Simulation summary

## C5H5CoN5O3 in P-1
r²SCAN+rVV10 shifted to the HSE06 gap results
n (λ = 589 nm, E at 31° to c): 1.62
index of refraction at 589 nm along a principal axis tilted 34° from a: 2.06
refractive index n at 47° from [010] (λ = 589 nm): 2.29

## K2NiF4-type Rb2MnF4
r²SCAN+U results
m_e* in the ab plane: 0.49 mₑ
electron effective mass along the c axis: 0.52 mₑ

## ZrPtAg in I4mm
DFT (r2SCAN) results
average Bader volume of Zr: 13.1 Å3
average Bader volume of Pt: 22.6 Å3
average Bader volume of Ag: 18.6 Å3

## Hf3Pt3Sb4 in I-43d
DFT (r2SCAN) results
elastic constant C11: 227 GPa
elastic constant C12: 100 GPa
elastic constant C44: 48.1 GPa

## MgCo2(PO4)2F2 in P-1
r²SCAN+U results
electric field gradient (EFG) V_zz at fluorine nuclei: 8.42 ×10²¹ V/m²
asymmetry parameter η of the F EFG tensor: 0.83

## ScGeMoO6 in P42nm
r²SCAN+U shifted to the HSE06 gap results
n_o(589 nm): 2.46
refractive index at 589 nm for light polarized along c: 2.54

## HfCoNiPt in Pmmm
DFT (r2SCAN) results
E_f: -0.61 eV atom⁻¹

## Li4Np3Se8 in R-3m
r²SCAN+rVV10 results
Np-site μ_spin magnitude (incl. SOC): 2.86 μ_B